First-principles data

With HISS, we obtain for Li8IrO6 in R-3, No. 148 a largest local spin magnetic moment μ_spin of 0.662 Bohr magnetons.